Calculated properties

## PdNi9Al2 (space group P4/mmm, No. 123)
DFT-PBE results
near-Fermi-level density of states (DOS, window half-width ≈ 0.4 eV): 1.128 states/eV per atom
spin polarisation of the electronic states near the Fermi level: -32.42 %
maximum site-projected spin moment: 0.502 Bohr magnetons

## Hf2TaNbC4 (space group Cmmm, No. 65)
WC results
near-Fermi-level density of states (DOS, window half-width ≈ 0.4 eV): 0.276 states/eV per atom

## IrCoCu4Al6 (space group P2/m)
DFT-PBEsol results
near-Fermi-level density of states (DOS, window half-width ≈ 0.4 eV): 0.349 states/eV per atom

## Ga3Te2S (space group P-3m1), P3m1 order with 17% unlike pairs
SCAN results
remark: doubtful: a label or description may not fit the structure that was computed
near-Fermi-level density of states (DOS, window half-width ≈ 0.4 eV): 0.361 states/eV per atom